Computed values

compound	space group	case	theory	remark	result
CsCl-type ZrOs	-	-	SCAN	-	density of states within about 0.2 eV of the Fermi level 0.160 states/eV per atom; mean Fermi velocity 9.740 10⁵ m/s
lithium tantalum niobium oxide (Li2TaNbO6)	R3, #146	sheared by +1.5% between the [1-100] and [11-20] axes	PBE	-	hole mass (harmonic mean over directions) 1.978 m_e
Li-Ag compound LiAg2	P-3m1, #164	-	PBEsol+D3(BJ)	-	density of states within about 0.2 eV of the Fermi level 0.278 states/eV per atom; mean Fermi velocity 11.24 10⁵ m/s
Cu2CdSiO4	P-3m1	-	PBE	-	spin polarisation near the Fermi level -38.26 %; largest spin moment on one atom 0.154 μB
Al5Ga3Te4Se4	-	atomically thin sheet, in-plane strain: +0.8%, biaxial	PBEsol	doubtful	electron affinity 3.97 eV
LiFeF3	Cmc21	+1.2% biaxial strain in the (001) plane	LDA	-	theoretical band gap 0.00 eV
Fe-Pt-Ni compound Fe3PtNi4	P4/mmm, #123	+1% strain along the [001] axis, no transverse cell relaxation	PBEsol	-	magnetic moment 1.42 μB/atom
zirconium silicon telluride	P4/nmm, #129	+1% equibiaxial strain in (100), other strain components zero	PET-OMat-S+D3(BJ) (machine-learned potential)	-	lowest optical phonon at the zone centre (negative if imaginary) 96.57 cm⁻¹